Simulation summary

Formula	Case	Method	Remark	Transition level above valence band of Si (0/-1) [eV]
interstitial Si near the interface of SiO2 on Si(001) (model 3)	5.4 Å into the Si from interface 1, bonded to 4 Si at charge +2, bonded to 4 Si at charge -1	TASK	one site in one model; one charge is only metastable; the defect moves or rebonds away from this site; the same calculation in HSE06 missed its lab check	1.09